According to GGA-PBEsol, Na5YSe2S2 (space group P21) has a volume of 24.9 Å³/atom.
According to GGA-PBE, CrRuO₃ (space group R3c) (remark: not the ground state) has a volume of 10.2 Å³/atom.